First-principles data

We ran r2SCAN+rVV10 on γ-SeO2 and found that its hole effective mass along c is 3.7 m0, its hole effective mass along [010] is 4.5 m0 and its hole effective mass along the a axis is 5.1 m0.

When Ba2NdAlO5 (space group P21) is calculated with HSE06 (remark: 4f levels left out), the calculated bandgap is 5.31 eV.

When Hf6CuSn2 (space group P-62m) is calculated with r2SCAN, the mean atomic volume is 20.9 Å³ per atom.

We ran r2SCAN on the 119Sn Mössbauer spectrum of Mn5Sn (space group Cmmm) and found that its tin isomer shift referenced to SnO2 or CaSnO3 is 1.57 mm/s, its Sn quadrupole splitting is -0.17 mm/s, its EFG tensor eigenvalue Vzz for Sn is 1.95 ×10²¹ V/m² and its Sn-site field-gradient asymmetry parameter is 0.47.